Ge(111) whose top-layer Ge atoms each carry one H, etch step (*Ge)3Ge(NH2) + HCl(g) → (*Ge)2GeCl(NH2) + *GeH (HCl breaking the Ge-Ge back bond), cell area 1.25 nm² by transition-state theory on RPBE//r2SCAN+rVV10 (remark: r2SCAN+rVV10 missed its lab check on barriers; a higher saddle may lie on the way) → log10 of the rate per empty site in s⁻¹ for gas-phase reactant at 1 Torr crossing the barrier at 25 °C -27.8, log10 of the rate per empty site in s⁻¹ for gas-phase reactant at 1 Torr crossing the barrier at 250 °C -14.8, log10 of the rate per empty site in s⁻¹ for gas-phase reactant at 1 Torr crossing the barrier at 600 °C -7.8
α-cristobalite SiO₂(101) with a single-silanol surface concentration of 4.9 × 10¹⁴ cm⁻², reaction O-WF5* + H2S → O-WF4(SH)* + HF (co-reactant's ligand exchange; following O-H* + WF6 → O-WF5* + HF; the grafted W is bonded to one O of the surface), simulation cell of area 1.63 nm² by transition-state theory on RPBE//r2SCAN+rVV10 (remark: r2SCAN+rVV10 missed its lab check on barriers; a higher saddle may lie on the way) → log10 reaction rate (s⁻¹ per free site, from the gas, 1 Torr, 100 °C) -19.2, log10 reaction rate (s⁻¹ per free site, from the gas, 1 Torr, 200 °C) -15.2, log10 reaction rate (s⁻¹ per free site, from the gas, 1 Torr, 300 °C) -12.6, log10 reaction rate (s⁻¹ per free site, from the gas, 1 Torr, 400 °C) -10.8
Si(111), with one H on each top Si atom, etch step H2O2(g) → H2O (near the surface, with no covalent bond to it) + O (on a further Si), with the surface's Si-Si parted, and Si-H formed (the first reaction of H2O2 near the Si-Si back bond of (*Si)3Si(OH)), 1.15 nm² cell by transition-state theory on RPBE//r2SCAN+rVV10 (remark: r2SCAN+rVV10 missed its lab check on barriers; another bond may react more easily) → log10 reaction rate (s⁻¹ per free site, from gas, 1 Torr, 25 °C) -10.3, log10 reaction rate (s⁻¹ per free site, from gas, 1 Torr, 250 °C) -5.2, log10 reaction rate (s⁻¹ per free site, from gas, 1 Torr, 600 °C) -2.2